Crystal; Space group; System; Theory; Theoretical band-gap energy [eV]
selenium disulfide (SeS2); C2, no. 5; P1 order with 67% unlike pairs; PBE+D3(BJ); 1.41